Calculated properties

1. BN (F-43m), Mn on B's site, charge -1, spin 5/2, about Td symmetry, nucleus: B with 4 N at 1.56 to 1.57 Å, 3.61 Å from the atom with the most spin, mean of 6 alike: DD-PBE0 on HSE06 geometries ¹¹B isotropic HFCC -0.05 MHz, b(¹¹B) (A∥ = a + 2b) 0.54 MHz, C_Q(¹¹B) -0.17 MHz, Voronoi spin population of the atom 0.001 electrons